Computed values

HISS run on W₅Ta in Cmmm, -2.4% strain applied along the [001] axis finished: computed E_gap = 0.00 eV
PBEsol run on niobium monoselenide in P6̄m2, at the lattice parameters of NbS finished: lowest ω_opt(Γ) (< 0 if imaginary) = 324.8 cm-1